Calculated properties

| formula | space group | method | result |
|---|---|---|---|
| Li8AuCd3 | Cm, No. 8 | r²SCAN | Li–Au nearest-neighbor distance 2.73 Å; shortest Li–Li distance 2.80 Å; Li–Cd nearest-neighbor distance 2.87 Å |
| CsCeAuSe3 | Cmcm | r2SCAN+rVV10 | Au–Se nearest-neighbor distance 2.56 Å; Ce–Se nearest-neighbor distance 2.87 Å; Cs–Se nearest-neighbor distance 3.58 Å |
| Ni8GeSi2 | Immm, No. 71 | r²SCAN | Ni–Si nearest-neighbor distance 2.31 Å; Ni–Ge nearest-neighbor distance 2.42 Å |
| BiMg2ScO6 | R3, No. 146 | r²SCAN | Mg–O nearest-neighbor distance 2.04 Å; Sc–O nearest-neighbor distance 2.06 Å; Bi–O nearest-neighbor distance 2.08 Å |
| ordered BaSn2.5Ge0.5 | I4mm, No. 107 | r²SCAN | Sn–Ge nearest-neighbor distance 2.96 Å; Ba–Sn nearest-neighbor distance 3.62 Å |
| ordered Zr0.5Ti1.5Co | Cmcm, No. 63 | r²SCAN | Ti–Co nearest-neighbor distance 2.42 Å; Zr–Co nearest-neighbor distance 2.82 Å |
| Ce(SH)2Br | P2_1/m, No. 11 | r²SCAN | H–S nearest-neighbor distance 1.34 Å; Ce–S nearest-neighbor distance 2.99 Å; H–Br nearest-neighbor distance 3.03 Å |
| K2Pt3US6 | Fmmm, No. 69 | r²SCAN | Pt–S nearest-neighbor distance 2.35 Å; U–S nearest-neighbor distance 2.74 Å; K–S nearest-neighbor distance 3.22 Å |